First-principles data

formula & space group & system & method & result \\
\hline
In2NiCa & Cmcm & - & phonons alone in r2SCAN, at 300 K & electron mean free path at room temperature 10.5 nm; resistivity due to phonon scattering at room temperature, calculated with the r2SCAN functional and any correction for spin-orbit interaction 14.85 micro-ohm cm \\
ZnCdGe2P4 & I-4 & carriers: electrons & HSE06 with spin-orbit coupling where it matters, over all directions & electron effective mass m* 0.26 mₑ \\
InCu3Te4 & P-4m2 & - & r2SCAN+rVV10 & mean free path above which phonons carry half of the heat at room temperature (Boltzmann transport, r²SCAN) 57.9 nm; four-phonon scattering fraction for heat-carrying modes at room temperature from the Boltzmann transport equation with r2SCAN 24.2 % \\
NbScN2 & P63/mmc & - & r2SCAN & compression modulus 279 GPa \\